At the PET-OMat-S (machine-learned potential) level, Au1 Co1 Sn2 (P-3m1) shows a lowest optical phonon at the zone centre (negative if imaginary) of 91.87 cm⁻¹.

At the PET-OMat-S (machine-learned potential) level, CrPd2Rh (P4/mmm) shows a lowest optical phonon at the zone centre (negative if imaginary) of 142.5 cm⁻¹.

At the MACE-MPA-0+D3(BJ) (machine-learned potential) level, H1 I2 La1 (R3m) shows a lowest optical phonon at the zone centre (negative if imaginary) of 70.66 cm⁻¹.

At the MACE-MPA-0 (machine-learned potential) level, Zr5Se3S (Cm) shows a lowest optical phonon at the zone centre (negative if imaginary) of 82.75 cm⁻¹.

At the PET-MAD-S 1.6 (machine-learned potential) level, Ba1 Pb2 S4 Sr1 (P2/m) shows a lowest optical phonon at the zone centre (negative if imaginary) of 26.54 cm⁻¹.

At the SevenNet-0 (machine-learned potential) level, Al1 Fe1 Ta3 V7 (P3m1) shows a lowest optical phonon at the zone centre (negative if imaginary) of 73.58 cm⁻¹.

At the r2SCAN level, BaMg2Si2O7 (C2/c) (+2% uniaxial strain along [100], other dimensions held) shows a lowest optical phonon at the zone centre (negative if imaginary) of 55.07 cm⁻¹, a mean electronic relative permittivity of 2.721 and a long-wavelength refractive index (mean over directions) of 1.650.

At the MACE-MPA-0 (machine-learned potential) level, Li1 Mn1 Ru2 (Fm-3m) (remark: not the ground state) shows a lowest optical phonon at the zone centre (negative if imaginary) of 142.0 cm⁻¹.

According to PET-OMAD-S (machine-learned potential), Cs1 Rb3 Sn2 Zn2 (Pm) has a lowest optical phonon at the zone centre (negative if imaginary) of 34.89 cm⁻¹.

At the PET-MAD-S 1.6 (machine-learned potential) level, C1 Mo1 N1 Ti1 (R3m) shows a lowest optical phonon at the zone centre (negative if imaginary) of 155.1 cm⁻¹.

At the HSE06 level, Ga2 S1 Ti6 (Fm-3m) shows a lowest optical phonon at the zone centre (negative if imaginary) of 133.7 cm⁻¹.

At the MACE-MPA-0 (machine-learned potential) level, PtAuIn3 (P2/m) shows a lowest optical phonon at the zone centre (negative if imaginary) of 40.57 cm⁻¹.